Computed values

* fluorinated alpha-Al2O3(0001), 15.3 F/nm², ligand transfer F* + Ga(NMe2)3 → NMe2* + GaF(NMe2)2, which hands NMe2 to a top Al atom (originally bonded to 3 O and 3 F), 1.37 nm² supercell: HSE06-D3(BJ)//r2SCAN+rVV10 (remark: r2SCAN+rVV10 missed its lab check on barriers; a surface atom is also pulled from its site; no saddle was found; the product has a lower form) activation energy E_a, referenced to the adsorbed state 3.47 eV, overall activation energy with desorption included, taken as the largest climb from any state to a later one 3.47 eV
* clean germanium (001) surface with a 2×1 reconstruction, reaction SiH2Br2(g) → SiH2Br* + Br* (dissociative adsorption; the two halves go to facing atoms of two dimer rows) at whichever two nearby dimer atoms give the lowest path (bare Ge and bare Ge), 2.56 nm² supercell: r2SCAN+rVV10 (remark: this method missed its lab check on barriers; no saddle was found; the barrier from the intact adsorbed state is unknown) E_a from the start of the path 0.00 eV
* amorphous Si3N4 substrate covered with NH2 at 4.3 per nm² and NH at 4.3 per nm², etch step (*N)2SiF2 + HCl(g) → (*N)SiClF2 + *NH (HCl breaking the Si-N back bond; once the site has reacted with 1 HF), cleavage of the 1.71 Å bond of the Si initially coordinated by F at 1.59 and 1.60 Å and N at 1.71 and 1.73 Å, cell area 1.16 nm²: HSE06-D3(BJ)//r2SCAN+rVV10 (remark: r2SCAN+rVV10 missed its lab check on barriers; a higher saddle may lie on the way; a proton is already shared or passed in the adsorbed state; its edge-sharing tetrahedra may be unusually reactive; one patch of a glass that a learned potential made; one site of one small amorphous model; the saddle covers only a later part of the step; the saddle may be that of another motion; the surface is metastable, as it has a lower form) forward barrier from the adsorbed state 1.55 eV
* otherwise clean Si(001)-2x1 strained in plane by +1.5%, reaction SiH2* → SiH* + H* (decomposition of an adsorbed fragment; the group's H moves to a surface Si atom that is two bonds from its site) bridging the two atoms of one dimer (Si and Si), 2.44 nm² supercell: RPBE//r2SCAN+rVV10 (remark: r2SCAN+rVV10 missed its lab check on barriers; the path was followed in a higher electronic state) ΔE‡ 1.05 eV, reverse activation barrier E_a(rev) 0.86 eV